Calculated properties

According to DD-RSH-CAM, Ru on Ce's site in ceria (CeO2) (space group Fm-3m) (remark: less sure for a partly filled d or f shell; r2SCAN misplaces the host's 4f levels; a charge may not be stable) has a transition level ε(4+/3+) measured from the VBM of 0.26 eV, a transition level ε(4+/3+) measured down from the CBM of 4.88 eV, a transition level ε(1-/2-) measured from the VBM of 3.55 eV and a transition level ε(1-/2-) measured down from the CBM of 1.58 eV.
At the dielectric-dependent range-separated hybrid r2SCAN level, an isolated Ti adatom on a freestanding 2H-phase WSe2 monolayer biaxially stretched by 4% (remark: depends on the cell's size; the same atoms are lower as another defect; such values missed their lab check) shows a transition level ε(0/1-) measured from the VBM of 1.96 eV, a transition level ε(0/1-) measured down from the CBM of -0.01 eV and a (0/-1) charge transition level relative to the vacuum level of -3.89 eV.
According to DD-RSH-CAM, a Ti_i center in InAl3P4 (space group P-43m) (an ordered alloy) (remark: a lower state may be missing; less sure for a partly filled d or f shell; this method missed its lab check) has a transition level ε(3+/2+) measured from the VBM of 0.38 eV, a transition level ε(3+/2+) measured down from the CBM of 2.17 eV, a transition level ε(2+/1+) measured from the VBM of 1.20 eV and a transition level ε(2+/1+) measured down from the CBM of 1.35 eV.
At the DFT-HSE06 level, a F_i center in α-quartz SiO2 (net spin 0 μB at charge +1 and 1 μB at charge 0, in a metastable form at charge 0) (remark: the same atoms are lower as another defect) shows a transition level ε(1+/0) measured from the VBM of 1.13 eV and a transition level ε(1+/0) measured down from the CBM of 6.70 eV.
At the DFT-r2SCAN level, a N_O center in bixbyite Sc2O3 (net spin 1 μB at charge +4 and 2 μB at charge +3, in a metastable form at charge +3) (remark: it has rearranged away from the named sites; one charge is never the lowest (negative U); a lower electronic state was found; this method missed its lab check) shows a transition level ε(4+/3+) measured from the VBM of 2.58 eV and a transition level ε(4+/3+) measured down from the CBM of 1.86 eV.
According to DFT-HSE06, a Ni_i center in alpha-quartz GeO2 (space group P3121) (remark: a lower state may be missing; less sure for a partly filled d or f shell; the host's gap may be too narrow; this method missed its lab check) has a transition level ε(2+/1+) measured from the VBM of 3.07 eV, a transition level ε(2+/1+) measured down from the CBM of 2.52 eV, a transition level ε(1+/0) measured from the VBM of 5.22 eV and a transition level ε(1+/0) measured down from the CBM of 0.36 eV.
According to HSE06 + a hydrogenic model with r2SCAN's band mass, a Mg_i center in BiSbTe3 (space group P2/m) (an ordered alloy) (remark: an unsure finite-size correction; a lower state may be missing; spin-orbit coupling matters here, and is left out; this method missed its lab check) has a transition level ε(2+/1+) measured from the VBM of 0.63 eV, a transition level ε(2+/1+) measured down from the CBM of 0.00 eV, a transition level ε(1+/0) measured from the VBM of 0.63 eV and a transition level ε(1+/0) measured down from the CBM of 0.00 eV.
At the DFT-HSE06 level, Ca on Mo's site in 3R-MoS2 (space group R3m) shows a transition level ε(0/1-) measured from the VBM of 0.04 eV, a transition level ε(0/1-) measured down from the CBM of 1.25 eV, a transition level ε(1-/2-) measured from the VBM of 0.64 eV and a transition level ε(1-/2-) measured down from the CBM of 0.65 eV.
According to DFT-HSE06, the Ge_Y-Si_Y complex in C-type Y2O3 (in its lowest form at each charge) (remark: its two charges lie on unlike sites or axes; not checked against measurements) has a transition level ε(0/2-) measured from the VBM of 4.95 eV, a pressure coefficient of the (0/-2) transition level relative to the valence band maximum of 41 meV/GPa and a rate of change with pressure of E_C − E_T for the (0/-2) level of -12 meV/GPa.
According to DFT-r2SCAN, a La_Al center in alpha-Al2O3 (space group R-3c) (net spin 2 μB at charge +2 and 1 μB at charge +1) (remark: one charge would lose its carrier to a band; this method missed its lab check) has a transition level ε(2+/1+) measured from the VBM of -0.14 eV and a transition level ε(2+/1+) measured down from the CBM of 7.29 eV.
According to G0W0 from r2SCAN + r2SCAN relaxation energies, a N_S center in Zn4SeS3 (space group P-43m) (an ordered alloy) (remark: not converged with the cell's size; may be too deep; the host's gap may be too narrow; not checked against measurements) has a transition level ε(0/1-) measured from the VBM of 0.24 eV.
At the DFT-HSE06 level, the P_Si-P_Si complex in beta-Si3N4 (net spin 1 μB at charge +1 and 0 μB at charge 0, in a metastable form at charge 0) (remark: one charge is never the lowest (negative U)) shows a transition level ε(1+/0) measured from the VBM of 3.00 eV and a transition level ε(1+/0) measured down from the CBM of 2.77 eV.
According to DFT-HSE06, a Nb_Ga center in Ga3AlP4 (space group P-43m) (an ordered alloy) (remark: less sure for a partly filled d or f shell; a charge may not be stable) has a transition level ε(2+/1+) measured from the VBM of 0.11 eV, a transition level ε(2+/1+) measured down from the CBM of 2.18 eV, a transition level ε(0/1-) measured from the VBM of 2.20 eV and a transition level ε(0/1-) measured down from the CBM of 0.09 eV.
At the HISS level, a Fe_Si center in sinoite (Si2N2O) (net spin 3 μB at charge +1 and 4 μB at charge 0) (remark: the spin is unsure; this method missed its lab check) shows a transition level ε(1+/0) measured from the VBM of 0.65 eV and a transition level ε(1+/0) measured down from the CBM of 6.78 eV.
According to r2SCAN+rVV10 with HSE06 band edges, substitutional bromine on the arsenic site in ordered AlSb0.75As0.25 (space group No. 215) (chemically ordered alloy) (remark: spin-orbit coupling matters here, and is left out) has a transition level ε(2+/1+) measured from the VBM of 1.08 eV and a transition level ε(2+/1+) measured down from the CBM of 0.35 eV.
According to DFT-HSE06, a vacancy of Cd next to a vacancy of Cd in zinc-blende CdTe (space group F-43m) (in its lowest form at each charge) (remark: the pair may not be bound; not checked against measurements) has a transition level ε(2-/3-) measured from the VBM of 1.37 eV, a pressure coefficient of the (-2/-3) transition level relative to the valence band maximum of -74 meV/GPa and a rate of change with pressure of E_C − E_T for the (-2/-3) level of 160 meV/GPa.